Calculated properties

Within DFT-HSE06, a substitutional palladium impurity (Pd_C) in diamond (C) (charge +1, spin 1/2, about C3v symmetry, nucleus: C with 4 C at 1.54 to 1.57 Å, 2.55 Å from the atom with the most spin, mean of 6 alike) is found to have an isotropic ¹³C hyperfine coupling a of 6.28 MHz, an axial ¹³C hyperfine coupling b (A∥ = a + 2b) of 1.32 MHz, a net spin on the atom (in its Voronoi cell) of 0.009 electrons, a net s spin on the atom (in its PAW sphere) of 0.001 electrons and a net p spin on the atom (in its PAW sphere) of 0.006 electrons. Iron substituting for silicon (Fe_Si) in zincblende SiC (3C polytype, charge +1, spin 1/2, about D2d symmetry, nucleus: C with 4 Si at 1.89 Å, 4.74 Å from the atom with the most spin, mean of 8 alike) was studied in PBEsol on HSE06 geometries (remark: the ground state is unsure; may be spin-contaminated; not a gapped ground state in this method), where its isotropic ¹³C hyperfine coupling a equals 0.18 MHz, its axial ¹³C hyperfine coupling b (A∥ = a + 2b) equals -0.17 MHz and its net spin on the atom (in its Voronoi cell) equals -0.002 electrons.